First-principles data

[r2SCAN+rVV10] unsupported 6-cation-layer HfO2 (010) slab cleaved from the monoclinic P21/c phase, NH groups replacing surface oxygen one for one, 2 per 26 Å² on each face (remark: not checked against measurements): E_surf (mean of both faces, relative to the crystal and free NH3 and H2O at 0 K) = 3.1 J/m², formation energy relative to bulk monoclinic P21/c and gas-phase NH3 and H2O at 0 K = 838.3 meV per cation, reaction energy ΔE per replacement of O with NH on the pristine film, consuming NH3 and releasing H2O (negative if favourable) = 1.038 eV
[HSE06 on r2SCAN+rVV10 geometries] unsupported 2-cation-layer Hf0.5Zr0.5O2 (100) slab cleaved from the monoclinic P21/c phase, Hf and Zr alternating from plane to plane, clean and uncapped (remark: not checked against measurements): E_surf (mean of both faces) = 1.6 J/m², excess energy over the monoclinic bulk crystal (space group P21/c) = 1349.8 meV per cation, size of the vacuum-level shift from one face to the other = 0.00 eV
[one-shot HSE06 on r2SCAN+rVV10 orbitals and geometries] unsupported 8-cation-layer ZrO2 (011) slab cleaved from the monoclinic P21/c phase, uncovered surfaces, 2×1 periodic cell (remark: not checked against measurements): E_surf (mean of both faces) = 1.5 J/m², excess energy over the monoclinic bulk crystal (space group P21/c) = 440.0 meV per cation